First-principles data

La₂InO (space group Cmcm, #63) / DFT-r2SCAN / density ρ: 7.03 g/cc / decomposition energy (negative if stable): 123 meV atom⁻¹ / crystal binding energy relative to isolated atoms: 5.05 eV atom⁻¹ / electronic DOS g(EF): 0.44 per eV per atom
Li₂HfO₃ (space group C2/c, #15) / DFT-r2SCAN / density ρ: 6.70 g/cc / decomposition energy (negative if stable): -23 meV atom⁻¹ / crystal binding energy relative to isolated atoms: 6.01 eV atom⁻¹; vs experiment: Li2HfO3 (Cc): density 6.54 g/cm³ (directly measured, not X-ray density)
Cs₂S₅ (space group P2₁2₁2₁, #19) / r2SCAN+rVV10 / density ρ: 3.24 g/cc / decomposition energy (negative if stable): -13 meV atom⁻¹ / crystal binding energy relative to isolated atoms: 3.20 eV atom⁻¹; vs experiment: density 3.15 g/cm³ (orthorhombic)
NaAgGa₂O₄ (space group I-4, #82) / DFT-r2SCAN / density ρ: 5.24 g/cc / decomposition energy (negative if stable): 49 meV atom⁻¹ / crystal binding energy relative to isolated atoms: 4.32 eV atom⁻¹
NbSi (space group Pnma, #62) / DFT-r2SCAN / density ρ: 6.54 g/cc / decomposition energy (negative if stable): 60 meV atom⁻¹ / crystal binding energy relative to isolated atoms: 6.14 eV atom⁻¹ / electronic DOS g(EF): 0.54 per eV per atom
V4BC2 (space group Cmcm) / DFT-r2SCAN / density ρ: 5.76 g/cc / decomposition energy (negative if stable): 52 meV atom⁻¹ / crystal binding energy relative to isolated atoms: 6.38 eV atom⁻¹ / electronic DOS g(EF): 0.45 per eV per atom
GdTiSbO₆ (space group P312, #149) / DFT-r2SCAN / density ρ: 6.10 g/cc / decomposition energy (negative if stable): 15 meV atom⁻¹ / crystal binding energy relative to isolated atoms: 5.95 eV atom⁻¹
Fe₅B₂ (space group C2/c, #15) / DFT-r2SCAN / density ρ: 7.31 g/cc / decomposition energy (negative if stable): 63 meV atom⁻¹ / crystal binding energy relative to isolated atoms: 5.25 eV atom⁻¹ / electronic DOS g(EF): 0.46 per eV per atom
Ba₂Cu₃O₅ (space group Cmmm, #65) / r2SCAN+U / density ρ: 6.04 g/cc / decomposition energy (negative if stable): 31 meV atom⁻¹
Ti4MnPd3 (space group P4/mmm) / DFT-r2SCAN / density ρ: 7.86 g/cc / decomposition energy (negative if stable): 13 meV atom⁻¹ / crystal binding energy relative to isolated atoms: 4.75 eV atom⁻¹ / electronic DOS g(EF): 0.73 per eV per atom
SbTeSe₄ (space group P-1, #2) / r2SCAN+rVV10 / density ρ: 4.82 g/cc / decomposition energy (negative if stable): 141 meV atom⁻¹ / crystal binding energy relative to isolated atoms: 2.67 eV atom⁻¹
Mn₃Ru (space group Fm-3m, #225) / DFT-r2SCAN / density ρ: 7.88 g/cc / decomposition energy (negative if stable): 36 meV atom⁻¹ / crystal binding energy relative to isolated atoms: 4.11 eV atom⁻¹ / electronic DOS g(EF): 0.61 per eV per atom
CaMgZnP₂ (space group P3m1, #156) / r2SCAN+rVV10 / density ρ: 3.18 g/cc / decomposition energy (negative if stable): 3 meV atom⁻¹ / crystal binding energy relative to isolated atoms: 3.55 eV atom⁻¹
Mn2GaPaO6 (space group R3) / DFT-r2SCAN / density ρ: 6.97 g/cc / decomposition energy (negative if stable): 115 meV atom⁻¹ / crystal binding energy relative to isolated atoms: 5.82 eV atom⁻¹
NaLi3Sr2Cd12 (space group P-6m2) / DFT-r2SCAN / density ρ: 6.01 g/cc / decomposition energy (negative if stable): 35 meV atom⁻¹ / crystal binding energy relative to isolated atoms: 1.47 eV atom⁻¹ / electronic DOS g(EF): 0.48 per eV per atom
Sc₃GaO₆ (space group Cmc2₁, #36) / DFT-r2SCAN / density ρ: 4.52 g/cc / decomposition energy (negative if stable): 61 meV atom⁻¹ / crystal binding energy relative to isolated atoms: 6.55 eV atom⁻¹
NaCdPO₄ (space group Pnma, #62) / DFT-r2SCAN / density ρ: 4.29 g/cc / decomposition energy (negative if stable): -33 meV atom⁻¹ / crystal binding energy relative to isolated atoms: 4.63 eV atom⁻¹
ilmenite-type MgSnO3 (space group R-3) / r2SCAN+rVV10 / density ρ: 5.67 g/cc / decomposition energy (negative if stable): 5 meV atom⁻¹ / crystal binding energy relative to isolated atoms: 5.14 eV atom⁻¹
Cs2MnS2 (space group Ibam) / DFT-r2SCAN / density ρ: 3.88 g/cc / decomposition energy (negative if stable): -41 meV atom⁻¹ / crystal binding energy relative to isolated atoms: 3.44 eV atom⁻¹
Sr3CaAu (space group Cm) / DFT-r2SCAN / density ρ: 3.89 g/cc / decomposition energy (negative if stable): 16 meV atom⁻¹ / crystal binding energy relative to isolated atoms: 2.54 eV atom⁻¹ / electronic DOS g(EF): 0.88 per eV per atom
La2W3O12 (space group C2/c) / DFT-r2SCAN / density ρ: 6.56 g/cc / decomposition energy (negative if stable): -1 meV atom⁻¹ / crystal binding energy relative to isolated atoms: 6.74 eV atom⁻¹; vs experiment: density 6570 kg/m³
Ga₂AlAsSe₃ (space group P1, #1) / DFT-r2SCAN / density ρ: 4.69 g/cc / decomposition energy (negative if stable): 50 meV atom⁻¹ / crystal binding energy relative to isolated atoms: 3.51 eV atom⁻¹
BaSi₆ON₈ (space group Imm2, #44) / DFT-r2SCAN / density ρ: 3.77 g/cc / decomposition energy (negative if stable): -9 meV atom⁻¹ / crystal binding energy relative to isolated atoms: 5.99 eV atom⁻¹
SiSeS (space group P21/c) / r2SCAN+rVV10 / density ρ: 3.08 g/cc / decomposition energy (negative if stable): 5 meV atom⁻¹ / crystal binding energy relative to isolated atoms: 4.15 eV atom⁻¹; vs experiment: SiSeS (phase not stated): density 2.63 g/cm³ (orthorhombic, shock-synthesised)
BeP₂ (space group C2/c, #15) / DFT-r2SCAN / density ρ: 2.49 g/cc / decomposition energy (negative if stable): -217 meV atom⁻¹ / crystal binding energy relative to isolated atoms: 3.92 eV atom⁻¹; vs experiment: BeP2 (phase not stated): density 2.49 g/cm³
LiHfON (space group I4₁md, #109) / DFT-r2SCAN / density ρ: 8.15 g/cc / decomposition energy (negative if stable): 23 meV atom⁻¹ / crystal binding energy relative to isolated atoms: 6.26 eV atom⁻¹
BaFe₂O₄ (space group P6₃, #173) / DFT-r2SCAN / density ρ: 4.66 g/cc / decomposition energy (negative if stable): 13 meV atom⁻¹ / crystal binding energy relative to isolated atoms: 5.41 eV atom⁻¹; vs experiment: BaFe2O4 (hexagonal, P63/mmc): density 4.78 g/cm³ (298 K, X-ray)
Ag5Au4Zn2 (space group P2/m) / DFT-r2SCAN / density ρ: 12.85 g/cc / decomposition energy (negative if stable): 30 meV atom⁻¹ / crystal binding energy relative to isolated atoms: 2.91 eV atom⁻¹ / electronic DOS g(EF): 0.26 per eV per atom
Sc₃Sb₂Se (space group P-3m1, #164) / DFT-r2SCAN / density ρ: 5.34 g/cc / crystal binding energy relative to isolated atoms: 4.63 eV atom⁻¹ / electronic DOS g(EF): 0.332 per eV per atom
Li₂SrAg₂ (space group P4/mmm, #123) / DFT-PBEsol / density ρ: 4.69 g/cc / decomposition energy (negative if stable): 21 meV atom⁻¹ / electronic DOS g(EF): 0.42 per eV per atom
B2 MnNi (space group Pm-3m, #221) / DFT-r2SCAN / density ρ: 7.58 g/cc / decomposition energy (negative if stable): -66 meV atom⁻¹ / crystal binding energy relative to isolated atoms: 4.22 eV atom⁻¹ / electronic DOS g(EF): 0.50 per eV per atom
La₆Pt₄Bi (space group Cmcm, #63) / DFT-r2SCAN / density ρ: 9.07 g/cc / decomposition energy (negative if stable): 29 meV atom⁻¹ / crystal binding energy relative to isolated atoms: 5.57 eV atom⁻¹ / electronic DOS g(EF): 0.59 per eV per atom